Computed values

The reaction RuO4 → RuO3* + O* on W(110), with half a layer of O in threefold hollows (2×1) (1.13 nm² cell, gas at 10 Pa) was studied in transition-state theory on optB88-vdW//r²SCAN+rVV10 (remark: r2SCAN+rVV10 missed its lab check on sticking probabilities; a bond of the adsorbed molecule is much longer than in the gas; a higher saddle may lie on the way; a lower path may exist; includes a rearrangement of the surface; other bonds change too), where its activation energy of the reaction from the adsorbed state, from the local Arrhenius slope at 250 °C equals 0.26 eV, its log10 of the rate constant from the adsorbed state in s⁻¹ at 250 °C equals 10.6 and its log10 of the forward turnover frequency in s⁻¹ at 250 °C, neglecting the reverse reaction equals 4.3. MoO2Cl2 adsorbed on a full inhibitor layer of 2,2,6,6-tetramethyl-3,5-heptanedione (enol) (bound by Hthd → C11H19O2* + ½ H2; 1.7 per nm²) on bare TiN(100) (1.78 nm² cell) was studied in r²SCAN+rVV10 (remark: it binds more strongly between the inhibitors; its electronic state is in doubt; the adsorbed precursor is ionized, so this holds only at about one per cell), where its nearest-neighbour distance from the molecule's Cl to surface Ti equals 3.11 Å, its Mo height of the precursor above the pristine layer's top heavy atom equals -0.2 Å and its sum of the Bader net atomic charges over the adsorbed molecule equals -0.89 e.